DFT results

We ran r2SCAN+rVV10 on C7H14N2O4 (P-1) and found that its second-order elastic constant C44 is 4.5 GPa, its second-order elastic constant C55 is 9.2 GPa, its second-order elastic constant C66 is 7.2 GPa, its second-order elastic constant C14 is 1.5 GPa, its second-order elastic constant C15 is 3.4 GPa and its second-order elastic constant C16 is 5.4 GPa. We ran r2SCAN on Mg5GaSn6 (Cmmm) and found that its interband ε_2 at 3 eV is 13 and its interband ε_2 at 5 eV is 2.2. We ran r2SCAN on Nb2CuGa3 (P6_3/mmc) and found that its ρλ figure of merit along the worst transport axis is 46.3 ×10⁻¹⁶ Ω m². When Li2SrNpF8 (C2) is calculated with r2SCAN, the second-order elastic constant C46 is 1.7 GPa. When Li2BeTiO4 (I-4) is calculated with r2SCAN shifted to the HSE06 gap, the static index of refraction (electronic only) is 1.82, the ion-clamped dielectric constant is 3.30, the real refractive index (589 nm) is 1.85, the birefringence Δn at long wavelengths is 0.029, the birefringence at 589 nm is 0.031 and the Abbe value is 43. We ran r2SCAN on Ca2Rh2ZnAl (Ibam) and found that its absolute value of eQV_zz/h at the aluminum nucleus is 3.30 MHz and its highest pure quadrupole resonance frequency of aluminum is 0.905 MHz. When La5CoSi2 (Pbam) is calculated with r2SCAN, the ρλ figure of merit along the worst transport axis is 38.0 ×10⁻¹⁶ Ω m². When Tl2PoCl6 (P2_1/c) is calculated with r2SCAN+rVV10, the average QTAIM atomic volume of Tl is 31.2 Å3, the average QTAIM atomic volume of Po is 18.1 Å3 and the average QTAIM atomic volume of Cl is 30.1 Å3. We ran r2SCAN on Ra3Yb4O9 (R32) and found that its Yb–O nearest-neighbor distance is 2.17 angstrom and its Ra–O nearest-neighbor distance is 2.80 angstrom. We ran r2SCAN+rVV10 shifted to the HSE06 gap on BaPtBr4 (I-4m2) and found that its static index of refraction (electronic only) is 1.90, its ion-clamped dielectric constant is 3.61, its real refractive index (589 nm) is 1.95, its birefringence Δn at long wavelengths is 0.237, its birefringence at 589 nm is 0.270 and its Abbe value is 22. When WPt3 (I4/mmm) is calculated with r2SCAN, the reflectance at 450 nm is 62 %, the reflectance at 550 nm is 57 %, the reflectance at 633 nm is 55 % and the reflectance at 650 nm is 55 %. We ran r2SCAN+U on CuPtO2 (Pmna) and found that its absolute value of the spin moment μ_S at the Cu site (SOC included) is 0.63 μ_B. We ran r2SCAN on C14 ScFe2 (P63/mmc) and found that its bulk modulus K is 112 GPa. We ran r2SCAN on CrNi2Rh3 (Cmmm) and found that its average QTAIM atomic volume of Cr is 9.7 Å3, its average QTAIM atomic volume of Ni is 10.7 Å3 and its average QTAIM atomic volume of Rh is 15.1 Å3. When LaYSb2 (R-3m) is calculated with r2SCAN+rVV10, the electric field gradient (EFG) V_zz at lanthanum nuclei is 0.72 ×10²¹ V/m², the electric field gradient asymmetry η at the lanthanum nucleus is 0.00, the absolute value of eQV_zz/h at the lanthanum nucleus is 3.59 MHz, the highest pure quadrupole resonance frequency of lanthanum is 0.770 MHz, the electric field gradient (EFG) V_zz at yttrium nuclei is -0.28 ×10²¹ V/m² and the electric field gradient asymmetry η at the yttrium nucleus is 0.00. When La3BiO3 (C2/m) is calculated with r2SCAN, the hole effective mass along the b axis is 0.13 m_0, the hole effective mass at 17° from the c axis is 4.2 m_0 and the effective hole mass along a direction tilted 17° from the normal to the b–c plane is 11 m_0.